Calculated properties

Crystal  Space group  Functional  Mean electronic dielectric constant ε∞  Zero-frequency electronic refractive index (directional average)  Refractive index difference ne − no  Lowest Γ-point phonon frequency excluding acoustic modes (imaginary reported as negative) [1/cm]
Rb2HfF6  P-3m1, #164  DFT-PBE  2.119  1.456  -0.014  -25.42